| Compound | System | Functional | Remark | Rising-edge energy at 0.25 Mb in the O K-edge absorption spectrum [eV] | Intensity-weighted mean energy of the O K-edge absorption (528–548 eV) [eV] | Energy of the absorption maximum in the single-peaked O K-edge spectrum [eV] |
|---|---|---|---|---|---|---|
| amorphous InGaZnO₄ | mean spectrum of 8 random O atoms, quenched sample no. 4, free of defects, convolved with a 1 eV broadening function, energies calibrated on the observed peak of ZnO | LAK with a full core hole on r2SCAN geometries | such values missed their lab check; a learned potential made the glass | 532.01 | 538.58 | 534.2 |